rhombohedral TlTaF<sub>6</sub> (R-3m, No. 166), (11-20) surface, 11.6 Å thick layer | PBEsol | valence band maximum below the vacuum level: 8.9 eV
cubic HfRuFeGa (F-43m, No. 216), (110) surface, 8.6 Å thick layer | SOGGA (remark: doubtful: it includes the strain energy of another functional's geometry) | specific surface energy: 2.4 J/m²
LN-type zinc metatitanate, Cd<sub>Zn</sub>, on 1 of 8 sublattice sites | SCAN+rVV10 (remark: doubtful: it includes the strain energy of another functional's geometry) | ΔE<sub>sub</sub>: 1.0 eV
tetragonal RhNiP (P4/nmm, No. 129) | PBEsol | density of states N(E) averaged over approximately E<sub>F</sub> ± 0.4 eV: 0.209 states/eV per atom
Sr2CaPt7Al2 (R-3m) | r2SCAN | unit-cell parameter a: 5.587 Å | c: 25.20 Å
NaLiZnO2 (C2/m), Mg substituting for Li, 1 in 6 | HSE06 | computed width of the largest electronic gap close to E<sub>F</sub>: 2.736 eV | computed gap between the highest occupied and lowest unoccupied levels: 0.000 eV
BaScCuSe3 (Cmcm) | PBEsol | bulk elastic modulus: 56 GPa
monoclinic HfTeSe<sub>4</sub> (P2/m, No. 10), free-standing 2D crystal, 4 layers thick | LAK | electron affinity: 4.5 eV
V7Al (Cmmm), neutral Al vacancy, 32-atom cell | r2SCAN | density of states N(E) averaged over approximately E<sub>F</sub> ± 0.4 eV: 1.202 states/eV per atom
rhombohedral PtCu<sub>6</sub> (R-3m, No. 166), (10-11) surface, 10.4 Å thick layer | HSE06 | density of states N(E) averaged over approximately E<sub>F</sub> ± 0.2 eV: 0.244 states/eV per atom
CaTaNO2 (I4/mcm), (100) surface, 10.9 Å film | HSEsol | computed min. direct gap: 2.840 eV [measured: bulk CaTaNO2 (perovskite, Pnma): optical gap 2.4 eV (powder, from absorption onset wavelength, diffuse reflectance)]
hexagonal PbAt<sub>2</sub> (P6<sub>3</sub>mc, No. 186) | rVV10 | bulk elastic modulus: 17 GPa
orthorhombic AgMnTiS<sub>4</sub> (Imma, No. 74), neutral Mn<sub>i</sub>, supercell size: 28 atoms, reference: pure elements | PBEsol | formation energy: 0.7 eV
monoclinic Hg<sub>5</sub>SeTe<sub>4</sub> (Cm, No. 8), Ag<sub>Hg</sub> (site 5 of 5), on 1 of 15 sublattice sites | PBEsol | computed gap between the highest occupied and lowest unoccupied levels: 0.000 eV
Cs2KLi3Se3O12 (Imm2) | r2SCAN+D3(BJ)-ATM | maximum phonon frequency at Γ (simulation cell): 975.5 cm^-1
orthorhombic Cs<sub>2</sub>RbMg<sub>12</sub>As<sub>9</sub> (Cmmm, No. 65) | r2SCAN | harmonic mean of the directional hole effective masses: 0.909 m_e | enthalpy of mixing ΔH<sub>mix</sub> from the P4/mmm end members CsMg<sub>4</sub>As<sub>3</sub> and RbMg<sub>4</sub>As<sub>3</sub>: 0.872 meV per atom
orthorhombic NbCoTe<sub>2</sub> (Cmce, No. 64), free-standing 2D crystal, 1 monolayer | r2SCAN+D3(BJ) | vacuum work function: 4.5 eV
monoclinic WMoVSe<sub>6</sub> (Cm, No. 8) | r2SCAN+D3(BJ) | magnetic moment: 0.1 μ_B/atom
MgHfPt2Sb2 (I-42d) | r2SCAN | unit-cell parameter a: 6.324 Å | c: 12.69 Å | mass per unit volume: 10.95 g/cm³ | average nearest-neighbor distance: 2.721 Å | Sb–neighbour distance averaged over the 10 closest atoms: 2.997 Å
tetragonal Hf<sub>2</sub>Pt<sub>9</sub>Zn (P4/mmm, No. 123), Zr<sub>Hf</sub>, on 1 of 8 sublattice sites | r2SCAN+D3(BJ)-ATM+SOC | density of states N(E) averaged over approximately E<sub>F</sub> ± 0.4 eV: 0.496 states/eV per atom
monoclinic CrPO<sub>5</sub> (Cc, No. 9), neutral V<sub>O</sub> (site 1 of 5), supercell size: 28 atoms, reference: pure elements | r2SCAN+rVV10 (remark: doubtful: it includes the strain energy of another functional's geometry) | formation energy: 3.1 eV
Zr2Cu2Zn (P4/mbm), neutral Zr vacancy, 30-atom cell | LDA | density of states N(E) averaged over approximately E<sub>F</sub> ± 0.4 eV: 0.947 states/eV per atom
MnVP2O8F2 (P-1), neutral O vacancy (site 2 of 4), 28-atom cell | CAM-B3LYP | computed width of the largest electronic gap close to E<sub>F</sub>: 6.472 eV | computed gap between the highest occupied and lowest unoccupied levels: 6.472 eV | total magnetic moment per cell: 10 μ_B | maximum site-projected spin moment: 3.445 μ_B
tetragonal Ta<sub>2</sub>Ir<sub>2</sub>AlSb (I-42d, No. 122) | r2SCAN+D3(BJ)-ATM | formation enthalpy: -0.7 eV atom⁻¹
orthorhombic TaAsTe (Immm, No. 71) | PBEsol | computed VBM–CBM gap: 0.0 eV
zircon-type scandium arsenate | rSCAN | harmonic mean of the directional hole effective masses: 2.557 m_e
rhombohedral MgNi<sub>4</sub>O<sub>8</sub> (R-3m, No. 166), S<sub>O</sub> (3-fold site), on 1 of 16 sublattice sites | r2SCAN (remark: not the ground state) | total magnetic moment per cell: 3.999 μ_B | maximum site-projected spin moment: 1.678 μ_B
U2CrN3 (Immm), (010) surface, 7.4 Å film | r2SCAN (remark: doubtful) | magnetic moment: 0.7 μ_B/atom
orthorhombic Tl<sub>2</sub>Au<sub>4</sub>S<sub>3</sub> (Pmmn, No. 59), Ni<sub>Au</sub> (site 2 of 2), on 1 of 16 sublattice sites | HISS (remark: doubtful: the cell isn't fully relaxed) | computed width of the largest electronic gap close to E<sub>F</sub>: 1.907 eV | computed gap between the highest occupied and lowest unoccupied levels: 1.907 eV | total magnetic moment per cell: 1 μ_B | maximum site-projected spin moment: 0.919 μ_B [measured: undoped Tl2Au4S3 (phase not stated): band gap 1.63 eV (direct)]
rhombohedral YLuO<sub>3</sub> (R-3, No. 148), (0001) surface, 5.0 Å thick layer | HSE06 | electron affinity: 1.0 eV
orthorhombic TiSiC<sub>2</sub> (Pmc2<sub>1</sub>, No. 26) | PET-MAD-S 1.6 (machine-learned potential) | cell volume per atom: 11 Å³/atom
CoRuPt2Ni6Al6 (Imm2, No. 44) | vdW-DF2 (remark: doubtful: it includes the strain energy of another functional's geometry) | formation enthalpy: -0.5 eV atom⁻¹